Computed values

| Formula | System | Functional | Remark | Result |
|---|---|---|---|---|
| low-density non-crystalline InGaZnO4 (mass density 5.24 g/cm³) | O atom (neighbours Zn at 1.91 Å (which has 4 O), Zn at 1.97 Å (4 O), In at 2.11 Å (6 O)), melt-quench model no. 3, without defects, 1 eV smearing, energy calibration from the experimental ZnO peak position | r2SCAN with a full core hole | such values missed their lab check; a learned potential made the glass | O K-edge XANES onset energy at σ = 0.25 Mb 531.57 eV; O K-edge XAS intensity-weighted average energy (IWAE, 528–548 eV) 538.40 eV; position of the 1st of 2 absorption peaks at the O K edge 533.4 eV; O K-edge absorption peak energy (2nd of 2 peaks) 538.2 eV |
| In-Ga-O in the amorphous phase (In:Ga at. ratio 3:1) | O atom (neighbours Ga at 1.91 Å (which has 5 O), In at 2.09 Å (5 O), In at 2.35 Å (6 O), In at 2.40 Å (6 O); 2.88 Å from the defect) at an O vacancy (charge +2; the missing O was bonded to 2 In and 1 Ga; nearest metals In at 2.1 Å, Ga at 2.4 Å, In at 2.8 Å, In at 3.1 Å and In at 3.5 Å), broadening of 1 eV, energy axis shifted so the ZnO peak matches experiment | r2SCAN with a full core hole | such values missed their lab check; a learned potential made the glass; includes a lasting rearrangement of the glass | O K-edge XANES onset energy at σ = 0.25 Mb 531.74 eV; O K-edge XAS intensity-weighted average energy (IWAE, 528–548 eV) 538.32 eV; position of the 1st of 5 absorption peaks at the O K edge 533.5 eV; O K-edge absorption peak energy (2nd of 5 peaks) 535.2 eV; E_peak (O K-edge absorption, peak 3 of 5) 538.5 eV; O K-edge XAS peak position (4th of 5 peaks) 541.9 eV |
| amorphous In-Ga-Zn oxide (In:Ga:Zn = 2:2:1) | mean spectrum of 32 random O atoms, defect-free, 1 eV broadening, energy scale calibrated to ZnO's measured peak | r2SCAN with a full core hole | such values missed their lab check; a learned potential made the glass | O K-edge XANES onset energy at σ = 0.25 Mb 531.78 eV; O K-edge XAS intensity-weighted average energy (IWAE, 528–548 eV) 538.44 eV; O K-edge absorption peak energy (single peak) 533.9 eV |
| non-crystalline In–Ga–Zn oxide with [In]:[Ga]:[Zn] = 5:1:6 | O atom (neighbours Zn at 1.91 Å (which has 4 O), In at 2.12 Å (6 O), In at 2.22 Å (6 O), In at 2.51 Å (6 O)), defect-free melt-quenched model 3, after rearrangement to a lower-energy configuration, 1 eV broadening, energies calibrated against the measured peak of ZnO | r2SCAN with half a core hole | such values missed their lab check; a learned potential made the glass | O K-edge XANES onset energy at σ = 0.25 Mb 531.55 eV; O K-edge XAS intensity-weighted average energy (IWAE, 528–548 eV) 538.30 eV; position of the 1st of 4 absorption peaks at the O K edge 533.5 eV; O K-edge absorption peak energy (2nd of 4 peaks) 537.3 eV; E_peak (O K-edge absorption, peak 3 of 4) 538.7 eV; O K-edge XAS peak position (4th of 4 peaks) 544.7 eV |
| non-crystalline In–Ga–Zn oxide with [In]:[Ga]:[Zn] = 3:1:1 | O atom (neighbours In at 2.02 Å (which has 5 O), In at 2.06 Å (6 O), In at 2.09 Å (6 O)), melt-quench model no. 4, without defects, 1 eV smearing, energy calibration from the experimental ZnO peak position | r2SCAN with half a core hole | such values missed their lab check; a learned potential made the glass | O K-edge XANES onset energy at σ = 0.25 Mb 531.20 eV; O K-edge XAS intensity-weighted average energy (IWAE, 528–548 eV) 538.91 eV; position of the 1st of 2 absorption peaks at the O K edge 533.1 eV; O K-edge absorption peak energy (2nd of 2 peaks) 542.7 eV |
| amorphous In-Ga-Zn oxide (In:Ga:Zn = 1:3:6) | O atom (neighbours Zn at 1.93 Å (which has 4 O), Zn at 1.96 Å (4 O), Zn at 2.03 Å (5 O), In at 2.21 Å (5 O)), defect-free, quenched sample 3, 1 eV broadening, energy scale calibrated to ZnO's measured peak | LAK with a full core hole on r2SCAN geometries | such values missed their lab check; a learned potential made the glass | O K-edge XANES onset energy at σ = 0.25 Mb 532.05 eV; O K-edge XAS intensity-weighted average energy (IWAE, 528–548 eV) 538.68 eV; position of the 1st of 3 absorption peaks at the O K edge 533.9 eV; O K-edge absorption peak energy (2nd of 3 peaks) 538.8 eV; E_peak (O K-edge absorption, peak 3 of 3) 542.8 eV |
| In-Ga-O in the amorphous phase (In:Ga at. ratio 1:1) | O atom (neighbours In at 2.09 Å (which has 5 O), In at 2.09 Å (5 O), In at 2.15 Å (6 O); 2.42 Å from the defect) at an O vacancy (charge +2; the missing O was bonded to 3 In and 1 Ga; nearest metals Ga at 2.0 Å, In at 2.3 Å, In at 2.5 Å, In at 2.7 Å and In at 3.3 Å), broadening of 1 eV, energy axis shifted so the ZnO peak matches experiment | r2SCAN with a full core hole | such values missed their lab check; a learned potential made the glass | O K-edge XANES onset energy at σ = 0.25 Mb 531.00 eV; O K-edge XAS intensity-weighted average energy (IWAE, 528–548 eV) 538.05 eV; position of the 1st of 3 absorption peaks at the O K edge 532.1 eV; O K-edge absorption peak energy (2nd of 3 peaks) 539.6 eV; E_peak (O K-edge absorption, peak 3 of 3) 543.1 eV |
| amorphous In-Ga-Zn oxide (In:Ga:Zn = 3:1:2) | O atom (neighbours Zn at 1.97 Å (which has 4 O), In at 2.10 Å (6 O), In at 2.25 Å (6 O), In at 2.60 Å (6 O)), defect-free, quenched sample 3, 1 eV broadening, energy scale calibrated to ZnO's measured peak | r2SCAN with half a core hole | such values missed their lab check; a learned potential made the glass | O K-edge XANES onset energy at σ = 0.25 Mb 530.96 eV; O K-edge XAS intensity-weighted average energy (IWAE, 528–548 eV) 538.28 eV; position of the 1st of 3 absorption peaks at the O K edge 533.0 eV; O K-edge absorption peak energy (2nd of 3 peaks) 537.7 eV; E_peak (O K-edge absorption, peak 3 of 3) 545.3 eV |
| non-crystalline In–Ga–Zn oxide with [In]:[Ga]:[Zn] = 5:1:3 | O atom (neighbours In at 2.05 Å (which has 5 O), In at 2.10 Å (6 O), In at 2.12 Å (6 O)), melt-quench model no. 3, without defects, 1 eV smearing, energy calibration from the experimental ZnO peak position | r2SCAN with half a core hole | such values missed their lab check; a learned potential made the glass | O K-edge XANES onset energy at σ = 0.25 Mb 531.12 eV; O K-edge XAS intensity-weighted average energy (IWAE, 528–548 eV) 538.50 eV; position of the 1st of 3 absorption peaks at the O K edge 533.2 eV; O K-edge absorption peak energy (2nd of 3 peaks) 536.5 eV; E_peak (O K-edge absorption, peak 3 of 3) 539.4 eV |
| non-crystalline In–Ga–Zn oxide with [In]:[Ga]:[Zn] = 4:2:3 | O atom (of a hydroxyl; neighbours In at 2.22 Å (which has 6 O), In at 2.29 Å (6 O), In at 2.36 Å (7 O); H at 0.971 Å; 0.97 Å from the defect) at interstitial H (charge +1; as a hydroxyl; nearest metals In at 2.7 Å, Ga at 2.7 Å, In at 2.8 Å, In at 2.8 Å and Ga at 3.2 Å), broadening of 1 eV, energy axis shifted so the ZnO peak matches experiment | LAK with a full core hole on r2SCAN geometries | such values missed their lab check; a learned potential made the glass | O K-edge XANES onset energy at σ = 0.25 Mb 533.51 eV; O K-edge XAS intensity-weighted average energy (IWAE, 528–548 eV) 538.92 eV; position of the 1st of 2 absorption peaks at the O K edge 535.1 eV; O K-edge absorption peak energy (2nd of 2 peaks) 539.4 eV |
| amorphous In2O3 | O atom (neighbours In at 2.07 Å (which has 4 O), In at 2.13 Å (4 O), In at 2.26 Å (5 O), In at 2.29 Å (5 O); 3.95 Å from the defect) at an O vacancy (charge +2; the missing O was bonded to 4 In; nearest metals In at 2.2 Å, In at 2.3 Å, In at 2.3 Å, In at 2.7 Å and In at 3.6 Å), broadening of 1 eV, energy axis shifted so the ZnO peak matches experiment | r2SCAN with a full core hole | such values missed their lab check; a learned potential made the glass; includes a lasting rearrangement of the glass | O K-edge XANES onset energy at σ = 0.25 Mb 531.72 eV; O K-edge XAS intensity-weighted average energy (IWAE, 528–548 eV) 538.06 eV; position of the 1st of 2 absorption peaks at the O K edge 533.2 eV; O K-edge absorption peak energy (2nd of 2 peaks) 538.3 eV |
| non-crystalline In–Ga–Zn oxide with [In]:[Ga]:[Zn] = 10:1:1 | hydroxyl's O at interstitial H (charge +1) | r2SCAN with a full core hole | such values missed their lab check; a learned potential made the glass; some sites aren't minima in HSE06; some sites include a lasting rearrangement of the glass | onset energy E_onset of the O K absorption edge at 0.25 Mb (average of the 7 sites with a first coordination shell of 3 In, 1 eV broadening, calibrated against the measured ZnO peak) 533.25 eV; 15-site mean of the normalised first moment M1/M0 of the O K-edge XAS (528–548 eV integration window, 1 eV broadening, calibrated against the measured ZnO peak) 539.24 eV; normalized first moment of the O K-edge XAS over 528–548 eV (1 eV broadening, energy axis aligned to the experimental ZnO peak, lowest of 15 sites) 538.80 eV; maximum over 15 sites of the intensity-weighted mean energy of the O K-edge absorption in the 528–548 eV range, with 1 eV broadening and calibration to the measured ZnO peak 539.77 eV; 1σ spread of the O K-edge absorption centroid over 15 sites 0.30 eV; mean O K-edge centroid energy for O bonded to 2 In (4 sites, 528–548 eV window, 1 eV broadening, calibrated against the experimental ZnO peak) 539.31 eV |
| non-crystalline In–Ga–Zn oxide with [In]:[Ga]:[Zn] = 2:1:1 | O atom (neighbours Ga at 1.91 Å (which has 4 O), Ga at 1.94 Å (4 O), Zn at 2.16 Å (4 O), In at 2.31 Å (5 O)), melt-quench model no. 1, without defects, 1 eV smearing, energy calibration from the experimental ZnO peak position | LAK with a full core hole on r2SCAN geometries | such values missed their lab check; a learned potential made the glass | O K-edge XANES onset energy at σ = 0.25 Mb 532.21 eV; O K-edge XAS intensity-weighted average energy (IWAE, 528–548 eV) 538.39 eV; position of the 1st of 3 absorption peaks at the O K edge 534.3 eV; O K-edge absorption peak energy (2nd of 3 peaks) 536.2 eV; E_peak (O K-edge absorption, peak 3 of 3) 537.9 eV |
| In-Zn-O in the amorphous phase (In:Zn at. ratio 1:1) | mean spectrum of 8 random O atoms, melt-quench model no. 3, without defects, 1 eV smearing, energy calibration from the experimental ZnO peak position | r2SCAN with half a core hole | such values missed their lab check; a learned potential made the glass | O K-edge XANES onset energy at σ = 0.25 Mb 531.77 eV; O K-edge XAS intensity-weighted average energy (IWAE, 528–548 eV) 538.61 eV; position of the 1st of 2 absorption peaks at the O K edge 533.9 eV; O K-edge absorption peak energy (2nd of 2 peaks) 537.6 eV |
| non-crystalline In–Ga–Zn oxide with [In]:[Ga]:[Zn] = 1:1:4 | O atom (neighbours Zn at 1.95 Å (which has 4 O), In at 2.04 Å (5 O), In at 2.10 Å (6 O)), melt-quench model no. 2, without defects, 1 eV smearing, energy calibration from the experimental ZnO peak position | r2SCAN with a full core hole | such values missed their lab check; a learned potential made the glass | O K-edge XANES onset energy at σ = 0.25 Mb 531.15 eV; O K-edge XAS intensity-weighted average energy (IWAE, 528–548 eV) 538.67 eV; position of the 1st of 4 absorption peaks at the O K edge 532.7 eV; O K-edge absorption peak energy (2nd of 4 peaks) 534.3 eV; E_peak (O K-edge absorption, peak 3 of 4) 538.0 eV; O K-edge XAS peak position (4th of 4 peaks) 541.4 eV |
| amorphous Ga2O3 | O atom (neighbours Ga at 1.85 Å (which has 4 O), Ga at 1.89 Å (5 O), Ga at 2.04 Å (5 O); 2.37 Å from the defect) at an O vacancy (charge +2; the missing O was bonded to 3 Ga; nearest metals Ga at 2.1 Å, Ga at 2.1 Å, Ga at 2.3 Å, Ga at 2.7 Å and Ga at 3.1 Å), broadening of 1 eV, energy axis shifted so the ZnO peak matches experiment | LAK with a full core hole on r2SCAN geometries | such values missed their lab check; a learned potential made the glass | O K-edge XANES onset energy at σ = 0.25 Mb 532.60 eV; O K-edge XAS intensity-weighted average energy (IWAE, 528–548 eV) 538.67 eV; position of the 1st of 2 absorption peaks at the O K edge 534.0 eV; O K-edge absorption peak energy (2nd of 2 peaks) 540.5 eV |
| non-crystalline In–Ga–Zn oxide with [In]:[Ga]:[Zn] = 1:3:2 | O atom (neighbours Ga at 1.81 Å (which has 4 O), In at 2.11 Å (5 O), In at 2.34 Å (5 O); 2.06 Å from the defect) at an O vacancy (charge +2; the missing O was bonded to 1 In, 1 Ga and 1 Zn; nearest metals Zn at 1.7 Å, Ga at 2.0 Å, In at 2.3 Å, Ga at 2.6 Å and Ga at 2.8 Å), broadening of 1 eV, energy axis shifted so the ZnO peak matches experiment | r2SCAN with half a core hole | such values missed their lab check; a learned potential made the glass | O K-edge XANES onset energy at σ = 0.25 Mb 531.40 eV; O K-edge XAS intensity-weighted average energy (IWAE, 528–548 eV) 538.52 eV; position of the 1st of 3 absorption peaks at the O K edge 533.9 eV; O K-edge absorption peak energy (2nd of 3 peaks) 536.3 eV; E_peak (O K-edge absorption, peak 3 of 3) 540.6 eV |
| non-crystalline In–Ga–Zn oxide with [In]:[Ga]:[Zn] = 2:1:2 | O atom (neighbours Ga at 1.90 Å (which has 4 O), Zn at 1.99 Å (4 O), In at 2.23 Å (6 O), In at 2.27 Å (5 O)), defect-free melt-quenched model 4, after rearrangement to a lower-energy configuration, 1 eV broadening, energies calibrated against the measured peak of ZnO | r2SCAN with a full core hole | such values missed their lab check; a learned potential made the glass | O K-edge XANES onset energy at σ = 0.25 Mb 532.31 eV; O K-edge XAS intensity-weighted average energy (IWAE, 528–548 eV) 538.34 eV; position of the 1st of 2 absorption peaks at the O K edge 534.7 eV; O K-edge absorption peak energy (2nd of 2 peaks) 537.8 eV |
| amorphous In-Ga-Zn oxide (In:Ga:Zn = 1:2:1) | O atom (neighbours Ga at 1.84 Å (which has 4 O), Ga at 1.92 Å (4 O), Zn at 2.03 Å (4 O); 2.14 Å from the defect) at an O vacancy (charge 0; the missing O was bonded to 1 In, 2 Ga and 1 Zn; nearest metals Ga at 1.6 Å, In at 1.7 Å, Ga at 2.1 Å, Zn at 2.5 Å and Zn at 3.6 Å), 1 eV broadening, energy scale calibrated to ZnO's measured peak | LAK with a full core hole on r2SCAN geometries | such values missed their lab check; a learned potential made the glass | O K-edge XANES onset energy at σ = 0.25 Mb 531.53 eV; O K-edge XAS intensity-weighted average energy (IWAE, 528–548 eV) 538.87 eV; position of the 1st of 5 absorption peaks at the O K edge 533.0 eV; O K-edge absorption peak energy (2nd of 5 peaks) 537.3 eV; E_peak (O K-edge absorption, peak 3 of 5) 539.5 eV; O K-edge XAS peak position (4th of 5 peaks) 543.8 eV |